Computed values

When Ca<sub>2</sub>HgSn (I4/mmm) is calculated with r²SCAN+D3(BJ)-ATM+SOC, the highest Γ-point phonon frequency of the simulation cell is 203.4 cm-1.
When wurtzite BP (P63mc) is calculated with MACE-MPA-0 (machine-learned potential), the highest Γ-point phonon frequency of the simulation cell is 509.4 cm-1.